First-principles data

* glassy Ta3N5, reaction Ta-N + HCl → Ta-Cl + H-N of one molecule with one Ta-N bond, post-reaction structure, one 2 Å bond selected for a low transition state, 5 N on the attacked Ta, 3 Ta on the leaving N, angles to that bond at N of 113° and 137°: r2SCAN+rVV10 (remark: a learned potential made the glass; other bonds change too; the molecule splits at another bond first; the attacked bond doesn't fully break) separation between the Ta under attack and the departing N 2.19 Å, Ta–Cl distance (attacked atom to the molecule's Cl) 2.83 Å, Cl(molecule)–H(transferred) distance 2.78 Å, r(leaving N···transferred H) 1.05 Å